One impact of a neutral 50 eV Ar atom on O/Mo(110) (2×1), θ = 0.5 ML, threefold-hollow adsorption (normal incidence, aimed 0.1 Å from the middle of the widest gap between the top atoms, path passing 1.57 Å from Mo 0.1 Å below the top and 1.60 Å from Mo 0.1 Å below the top, slab at 0 K) was studied in r2SCAN molecular dynamics (remark: one trajectory, not a mean), where its kinetic energy of the atoms that stay (at the run's end, after 420 fs) equals 11.15 eV, its gain in potential energy (at the run's end, after 420 fs) equals 15.21 eV and its energy carried off by the damping that stands for the surrounding solid (at the run's end, after 420 fs) equals 16.65 eV. the first transition state in the aqueous cleavage of the Ge-Si bond of GeH2(SiH3)-SiH3 (a cluster model of SiGe) by HF (1 further explicit water, etchant at 1 mol/L, direct path with no adduct; at this point: Ge-F forms, Ge-Si breaks and H transfer) was studied in ωB97M-V/SMD//B3LYP-D4, where its Ge-Si Wiberg bond order (bond to the leaving group) equals 0.29, its intrinsic atomic orbital charge on the central Ge equals 0.60 e, its intrinsic atomic orbital charge on the leaving Si equals -0.14 e and its Ge-F Wiberg bond order (forming bond) equals 0.45. Within r²SCAN, a Zn atom (bonded to 4 O; 2.69 Å from the defect) at an O vacancy (charge 0; the missing O was bonded to 1 In and 3 Zn; nearest metals In at 2.1 Å, Zn at 2.2 Å, Zn at 2.5 Å, Zn at 2.7 Å and Zn at 3.1 Å) in amorphous In-Zn mixed oxide with a molar In-to-Zn ratio of 1:5 (remark: not checked against measurements; a learned potential made the glass; it may ionize in a larger cell; with the core hole its sign may differ) is found to have an initial-state Zn 1s binding-energy shift (relative to its element's mean in the defect-free film) of 0.65 eV and an initial-state Zn 1s binding-energy shift (relative to the same atom without the defect) of 0.56 eV. A free-standing 1.1 nm thick (100) film of CoSi (cobalt monosilicide) [P213] (20-atomic-layer slab, both sides Co/Si-terminated and cleaved 0.87 Å above the next Co/Si plane, top side covered by an ordered N overlayer (5.2 atoms nm⁻²), at 300 K, current parallel to the less conductive in-plane <100> axis) was studied in PBEsol on rescaled r2SCAN geometries (remark: not checked against measurements; functionals differ widely on its moments), where its ballistic conductance per width (Fermi level shifted by -0.2 eV) equals 3.58 G₀/nm, its ballistic conductance per width (Fermi level shifted by -0.1 eV) equals 3.58 G₀/nm, its ballistic conductance per width (Fermi level shifted by +0.1 eV) equals 3.68 G₀/nm and its ballistic conductance per width (Fermi level shifted by +0.2 eV) equals 3.41 G₀/nm. Within RPBE//r2SCAN+rVV10, the reaction F(g) → F(surface) on clean GaAs(110) surface after uptake of 17.7 F atoms/nm² (surface unit cell of 1.35 nm²) (remark: r2SCAN+rVV10 missed its lab check on metals; a rebuilt layer, which a real surface needn't reach) is found to have a mean reaction energy (from zero up to this coverage) of -3.95 eV. Within r2SCAN+rVV10, a shorted parallel-plate capacitor made of (0001)-oriented WZ Al0.67Sc0.33N and (111)-oriented, tantalum-terminated TaN electrodes (8 cation planes thick, ordered alloy with zigzag chains of the rarer cation, rock-salt TaN strained to fit the film, abrupt single-domain model, polarized from bottom to top, with one N vacancy in the outermost layer at the top interface, one per 55 Å², neutral cell, planes counted from the interface that the polarization points away from) (remark: not checked against measurements; the electrode is strained by up to 5.4%; an electrode reconstructed) is found to have a mean cation Bader charge in cation plane 1 of 2.21 e, a mean cation Bader charge in cation plane 2 of 2.23 e, a mean cation Bader charge in cation plane 3 of 2.23 e, a mean cation Bader charge in cation plane 4 of 2.23 e, a mean cation Bader charge in cation plane 5 of 2.23 e and a mean cation Bader charge in cation plane 6 of 2.23 e. The band of the antisymmetric Al-O stretch of O bonded to three Al and Mo (2 modes per cell) at the reacting site after the step MoCl5 → MoCl4* + Cl* on bare α-Al2O3(0001) (1.4 nm² cell) was studied in rev-vdW-DF2 (remark: such values missed their lab check in r2SCAN+rVV10; the product may have lower forms; less sure, as it couples to atoms that were held), where its harmonic wavenumber (intensity-weighted mean) equals 698 cm-1. The etch step *RuO3 + *O → RuO4(g) (the Ru is an adatom, and takes O from the terrace) on Ru(10-10) with 1.1 O per nm² on its terrace (0.92 nm² cell) was studied in r2SCAN+rVV10 (remark: not checked against measurements; a higher saddle may lie on the way; r2SCAN+rVV10's magnetism here may be an artefact; the saddle may be that of another motion), where its activation barrier equals 0.68 eV and its overall barrier (largest rise from any state to a later one, desorption included) equals 7.84 eV. Within r²SCAN, a Si dangling bond (backed by two O and one Si) with added CH3 near the interface of SiO2 on Si(110) (1.4 Å into the amorphous SiO2 from interface 1) (remark: one site in one model; the site was built around H, so may be tight; a lower structure may be missing; not checked against measurements) is found to have a binding energy (positive if bound) relative to a free CH3 radical (charge 0 before and after) of 3.20 eV, a binding energy (positive if bound) relative to a free CH3 radical (Fermi level at the VBM of Si) of 2.91 eV, a binding energy (positive if bound) relative to a free CH3 radical (Fermi level at mid-gap of Si) of 3.20 eV and a binding energy (positive if bound) relative to a free CH3 radical (Fermi level at the CBM of Si) of 3.20 eV. The recoil ejection of HfF5 from the surface of amorphous HfO2 after 5.0 per nm² O-to-2 F replacements on the bare surface (outward-normal kick to the whole HfF5 group incl. shared ligands, 1 Hf-F and 4 F-Hf bonds to the surface, Hf 1.87 Å below the highest atom, 1.19 nm² cell, 0 K) was studied in HSE06 on r2SCAN geometries (remark: not checked against measurements; a learned potential made the glass), where its frozen-atom removal energy (to take neutral HfF5 far away with every atom frozen) equals 13.06 eV. Within CCSD(T)//ωB97X-D3(BJ), the gas-phase dissociative electron attachment e⁻ + Si(CH2SiMe3)Cl3 → SiCl3⁻ + CH2SiMe3 (remark: not checked against measurements) is found to have a thermochemical threshold energy at 0 K of 1.18 eV. A Zr atom (bonded to 7 O at 2.05 to 2.34 Å; 3.5 Å from the defect's centre; 3.2 Å into the monoclinic ZrO2(010) from the electrode's outer plane) at Y on Zr's site (2.9 Å into the monoclinic ZrO2(010) from the electrode's outer plane) in a stack of m-ZrO2(010) with TiN(001) top and bottom electrodes and 5.5 additional O atoms per nm² was studied in LAK ΔSCF on r2SCAN geometries (remark: atoms' shifts narrowly missed their lab check; one small model of the interface; a final state screened by an electron from the metal, up to 1 eV under the poorly screened one; the oxide's binding energies are probably too high), where its difference of the Zr 3d binding energy from that of gaseous ZrF4 (the solid's counted from the Fermi level, and the gas's from the vacuum level) equals -8.82 eV. Within ωB97M-V//ωB97X-D3(BJ), the gas-phase dissociation Si(OMe)3(dmp)⁺ → Si(OMe)2(dmp) + OCH3⁺ (rearranged) (dmp: 3-dimethylaminopropyl) (remark: not checked against measurements) is found to have a dissociation energy at 0 K of 5.13 eV. The etch step HCl(g) → Cl (on 1 Ga) + H (on 1 P) (HCl splitting its H-Cl bond, starting over Ga and P) on clean (110) surface of GaP (surface unit cell of 1.25 nm²) was studied in rev-vdW-DF2//r2SCAN+rVV10 (remark: not checked against measurements), where its adsorption energy before reaction (negative if bound) equals -0.29 eV, its reaction energy (from the separated reactants to the product) equals -1.25 eV and its energy of the same dissociation (from the separated reactants to its lowest product found, which may be bonded otherwise than in the equation) equals -1.42 eV. Ge diffusing by the vacancy mechanism in HfC (hafnium carbide) [Fm-3m] (substituting for C, as a complex with a vacant C site) was studied in r²SCAN (remark: this method missed its lab check), where its activation energy of diffusion at a fixed vacancy concentration equals 3.47 eV. Na at a substitutional site in C (carbon) [Fd-3m] (charge -2, spin 1/2, about C3v symmetry, nucleus: Na with 12 C at 1.86 to 2.57 Å, part of the defect, 1.86 Å from the atom with the most spin) was studied in HSE06 (remark: the isotropic part lacks core polarization), where its isotropic ²³Na hyperfine coupling a equals -11.4 MHz and its axial ²³Na hyperfine coupling b (A∥ = a + 2b) equals 38.2 MHz. Within PBEsol on HSE06 geometries, a complex of a N vacancy and Mn substituting for Ga in GaN (gallium nitride) (charge 0, spin 5/2, about Cs symmetry, nucleus: Ga with 4 N at 1.92 to 1.96 Å, 3.29 Å from the atom with the most spin, mean of 2 alike) is found to have a quadrupole coupling eQVzz/h of ⁶⁹Ga of -6.72 MHz and a net spin on the atom (in its Voronoi cell) of 0.010 electrons. Within RPBE on r2SCAN geometries, interstitial Si in amorphous Pd80Si20 (relaxation started from the biggest holes in the network, averaged over sites) (remark: the same calculation in r2SCAN missed its lab check; a learned potential made the glass; some hops end in hardly any well; single hops understate the barrier to diffusion) is found to have a barrier of the easiest single hop of 0.46 eV. one In adatom on freestanding perfect h-BN monolayer with the in-plane lattice expanded by 2% biaxially (at the highest point of the minimum-energy path through the sheet) was studied in r2SCAN+rVV10, where its deformation energy of the sheet equals 12.84 eV. Within HSE06, near-interface In_Si in an a-SiO2/a-InGaZnO4 stack (distance to interface 1 = 0.2 Å, in a-SiO2, O coordination number 4) (remark: one site in one model; this method missed its lab check) is found to have a transition level above valence band of amorphous InGaZnO4 (0/-1) of 1.12 eV, a transition level below conduction band of amorphous InGaZnO4 (0/-1) of 1.51 eV, a transition level above valence band of amorphous SiO2 (0/-1) of 1.51 eV and a transition level below conduction band of amorphous SiO2 (0/-1) of 5.96 eV. An ordered monolayer of the thiol C6H5F9S (R-SH → RS* + H*, R = 1H,1H,2H,2H-perfluorohexyl, H* on a surface anion) on clean anatase TiO2(101) surface (areal density 2.07 nm⁻², 2-molecule supercell) was studied in r2SCAN+rVV10 on rev-vdW-DF2 geometries (remark: this kind of calculation missed its lab check; such changes were mostly too negative; protons moved, so the layer isn't quite the equation's product), where its change in work function on coating (the step in the vacuum level, with no band bending) equals -0.75 eV. The reaction CH3* + H* → CH4(g) (recombinative desorption) at two bonded surface atoms (Ga-CH3 and N-H) on otherwise clean (10-10)-oriented Al0.5Ga0.5N surface (surface cell area 1.27 nm²) was studied in HSE06-D3(BJ)//r2SCAN+rVV10 (remark: not checked against measurements; one random arrangement of the alloy), where its reaction energy (to the separated products) equals 1.72 eV, its reaction energy (to the adsorbed products, before desorption) equals 1.40 eV and its desorption energy of the gaseous product equals 0.31 eV. Within DD-PBE0 on HSE06 geometries, a complex of a Si-on-C antisite and Mg substituting for Si in 4H-silicon carbide (4H polytype, charge +3, spin 1/2, on the quasi-cubic site of C and the quasi-cubic site of Si, about Cs symmetry, nucleus: Mg with 3 C at 2.15 to 2.52 Å and 3 Si at 2.37 to 2.39 Å, part of the defect, 2.37 Å from the atom with the most spin) (remark: the isotropic part lacks core polarization) is found to have an isotropic ²⁵Mg hyperfine coupling a of -4.38 MHz and an axial ²⁵Mg hyperfine coupling b (A∥ = a + 2b) of -4.20 MHz. The band of the bend of OH bonded to Si (mixed with the Si-O stretch of OH bonded to Si; motion of the slab's own bonds; the 3rd highest in wavenumber of 4 such; one mode per cell) at the reacting site after the step O-Ru(C5H5)* + HCOOH → O-Ru(O2CH)* + CpH (earlier: RuCp2 binds at O-H and loses Cp as CpH) on low-cristobalite SiO2(101) (single-silanol coverage: 4.9 nm⁻²) (1.6 nm² supercell) was studied in rev-vdW-DF2 (remark: such values missed their lab check in r2SCAN+rVV10; the product may have lower forms), where its harmonic wavenumber equals 900 cm-1. Within r²SCAN, a complex of Zn substituting for Ga and Te substituting for As in CuAu-I ordered In0.5Ga0.5As [P-4m2] (ordered model with indium and gallium on alternate (001) planes (actual alloy mostly disordered), defect charge 0) is found to have a Bader charge of As (mean over 2 atoms 3.0 Å from the defect's centre) of -0.71 e, a Bader charge of As (one atom 3.2 Å from the defect's centre) of -0.70 e, a Bader charge of Ga (one atom 3.5 Å from the defect's centre) of 0.67 e, a Bader charge of In (mean over 2 atoms 3.5 Å from the defect's centre) of 0.70 e, a Bader charge of Ga (mean over 2 atoms 4.3 Å from the defect's centre) of 0.68 e and a Bader charge of As (mean over 2 atoms 4.3 Å from the defect's centre) of -0.69 e. An In atom (bonded to 5 O; to 6 O without the defect; 2.37 Å from the defect) at an O vacancy (charge +2; the missing O was bonded to 3 In; nearest metals In at 2.3 Å, In at 2.4 Å, In at 2.8 Å, In at 3.6 Å and In at 3.6 Å) in amorphous oxide with a metal composition of In:Ga:Zn = 4:1:1 was studied in LAK on r2SCAN geometries (remark: such values missed their lab check, which had only other elements; a learned potential made the glass; includes a lasting rearrangement of the glass; the sign means little, as η is near 1), where its quadrupole coupling C_Q of ¹¹⁵In equals 185 MHz. An O atom (neighbours Ga at 1.84 Å (which has 4 O), Ga at 1.85 Å (4 O), Zn at 1.98 Å (4 O)) in amorphous oxide with a metal composition of In:Ga:Zn = 2:1:2 (undefected host, quenched structure no. 7, broadening width 1 eV, energies corrected to reproduce the experimental peak in ZnO) was studied in LAK with a full core hole on r2SCAN geometries (remark: such values missed their lab check; a learned potential made the glass), where its onset of the O K-edge absorption (where the cross-section reaches 0.25 Mb) equals 532.65 eV, its centroid of the O K-edge absorption (over 528 to 548 eV) equals 538.58 eV, its peak energy of the O K-edge absorption (1st of 2 peaks) equals 535.5 eV and its peak energy of the O K-edge absorption (2nd of 2 peaks) equals 538.5 eV. A surface Pt atom (bonded to 9 Pt, and to 2 C of the adsorbate; 0.1 Å above the adsorbate-free surface's top heavy atom; one of 2 alike) beside intact adsorbed aniline on bare Pt(111) (coverage 0.94 per nm²) was studied in PBEsol ΔSCF on r2SCAN+rVV10 geometries (remark: its lab check passed, but had no case like this), where its core-level Pt 4f7/2 binding energy (from the Fermi level, calibrated to one measured line) equals 71.46 eV and its core-level Pt 4f7/2 binding-energy shift (relative to the substrate's own line) equals 0.40 eV. Within r2SCAN+rVV10, a Ge dangling bond back-bonded to three Ge atoms near the Al2O3/Ge(001) interface (0.7 Å into the Ge from interface 1, the upper (001) face of Ge against Al2O3, total charge 0, reaction: Ge-H + H2O → Ge-OH + H2) (remark: one path at one site in one model; an end point may not be fully relaxed; more than one step, with one saddle converged; the path dips below its start; not checked against measurements) is found to have a forward barrier of 1.12 eV. Hf0.5Zr0.5O2 (polar orthorhombic, No. 29) doped with Sc and W on 12.5% and 6.25% of the cation sites respectively (zero stress, single Hf13Zr13Sc4W2O64 SQS, lowest-energy unconstrained switching path found, 32 f.u. reversed) was studied in PBEsol (remark: not checked against measurements), where its switching barrier equals 27.5 meV per formula unit. The reaction Si3H8(g) + H* → SiH3* + Si2H6(g) (exchange with a surface group; the two bonds swap partners) at a surface Sn atom next to Ge on H-covered Ge(001)-2×1 (2.56 nm² cell) was studied in r2SCAN+rVV10 (remark: not checked against measurements), where its adsorption energy before reaction (negative if bound) equals -0.43 eV, its reaction energy (from the separated reactants to the separated products) equals -0.41 eV, its reaction energy (from the separated reactants to the adsorbed products, before desorption) equals -0.70 eV and its desorption energy of the gaseous product equals 0.29 eV. Within transition-state theory on r2SCAN+rVV10, the reaction Si-O + CH3OH → Si-OCH3 + H-O of one molecule with one Si-O bond in Si36O75H6 model of amorphous SiO2 with a 1:6 OH-to-Si ratio (local geometry of one site selected for a low transition state: Si–O 1.63 Å, Si–O–Si 138°, 4 O nearest neighbours at the attacked Si, 2 Si at the leaving O) (remark: not checked against measurements; the glass is a bond-switching model; may be several orders of magnitude too high; no tunnelling or back reaction) is found to have a log10 of the rate constant in s⁻¹ (once the molecule is beside the bond, 25 °C) of 2.0 and a log10 of the rate per bond in s⁻¹ (in equilibrium with the gas at 1 bar, 25 °C) of 2.0.